First-principles data

We ran r2SCAN+rVV10 on a polar o-phase (Pca21) ZrO₂ (101) film with 8 layers of metal ions and vacuum on both sides (polar axis [001], F-substituted surfaces, 2 O per 37 Å² on each face exchanged for 2 F apiece) (remark: not checked against measurements; includes the effect of the field from its faces' net charge; it may have no barrier to the lower form; only metastable) and found that its area-normalized excess energy ΔE/2A (average of both faces, relative to the crystal and free HF and H₂O at 0 K) is -0.118 J/m2, its ΔE vs. bulk m-phase (P21/c) and free HF and H₂O at 0 K is 0.5 meV per cation, its ΔE_rxn per O exchanged for 2 F (clean-slab reference, HF consumed, H₂O formed, negative if favored) is -2.617 eV and its relative energy (vs. this slab's lowest-energy structure found) is 69 meV per cation.

We ran r2SCAN+rVV10 on a polar o-phase (Pca21) Hf₀.₅Zr₀.₅O₂ (111) film with 5 layers of metal ions and vacuum on both sides (polar axis along c, alternating Hf and Zr planes, 3 H₂O adsorbed per 45 Å² surface cell on each side) (remark: not checked against measurements; includes the effect of the field from its faces' net charge) and found that its surface excess energy per unit area relative to the parent crystal and gaseous H₂O at 0 K, averaged over both sides is 0.141 J/m2 and its E_form from bulk monoclinic P21/c and free molecular H₂O at 0 K is 78.6 meV per cation.